We ran r2SCAN on CuBSeS [#24] and found that its E_form is -0.31 eV/atom.
When Ni2Ir [Cmcm] is calculated with r2SCAN, the total magnetic moment per atom is 0.67 Bohr magnetons per atom.
We ran HSE06 on BaGa2As2 [#14] and found that its calculated band gap is 1.74 eV.
We ran r2SCAN on V8Ni [#139] and found that its E_form is -0.07 eV/atom.
We ran r2SCAN on Ca2Ru2Al [#71] (spin-orbit: if heavy) and found that its electrical resistivity of a square nanowire 8 nm wide at 300 K (r2SCAN, with any SOC correction) is 12.0 μΩ-cm.
We ran r2SCAN, with independent particles on Bi5In2O12 [#12] and found that its imaginary part of the film's refractive index at 365 nm is 0.39 and its Re(ñ) of the film at 365 nm is 2.47.
When LaBiO3 [#161] is calculated with r2SCAN, the calculated direct gap Eg^dir is 3.82 eV.
We ran r2SCAN+rVV10 on the KIr2Sb2 (001) surface [#139] and found that its work function Φ is 1.41 eV.
When LaGeBi [#63] is calculated with LDA, the modulus of rigidity (G) is 42 GPa and the tensile modulus is 105 GPa.
When Ca2CuO2Cl [#166] is calculated with HSE06, the calculated direct gap Eg^dir is 4.28 eV.
We ran r2SCAN, harmonic on PbSe2 [Fd-3m] and found that its r2SCAN-calculated lowest optical vibrational frequency at Γ (minus sign for imaginary modes) is 22 cm-1, its maximum Γ-point phonon frequency ω_max (r²SCAN, no non-analytic term correction) is 171 cm-1, its lowest phonon frequency at cell-doubling wave vectors from r2SCAN (negative values denote imaginary modes) is 16 cm-1, its frequency of the leading phonon instability in r²SCAN (negative, 0 if no mode is unstable) is 0 cm-1, its max. phonon freq. (r2SCAN) is 177 cm-1 and its mean phonon wavenumber at the r²SCAN level is 103 cm-1.
When In3Te4 [#166] is calculated with r2SCAN+rVV10, the E_form is -0.40 eV/atom.